DFT results

With r2SCAN, we obtain for the (11-20) facet of InZn₁₃AsS₁₃ [R3] a surface energy σ of 0.7 J/m2. With r2SCAN, we obtain for the (11-3) facet of Ni₂AgO₄ [P2/m] a surface energy σ of 0.5 J/m2.